{"compound": "SrRh2As2", "space_group": "I4/mmm", "system": "r2SCAN structure", "method": "LAK", "ρλ along the a axis at constant λ [×10⁻¹⁶ Ω m²]": 14.1, "product of bulk resistivity and electron mean free path for current along c, with constant mean free path [×10⁻¹⁶ Ω m²]": 17.0, "constant-mean-free-path ρλ (harmonic mean over the three principal axes) [×10⁻¹⁶ Ω m²]": 15.0}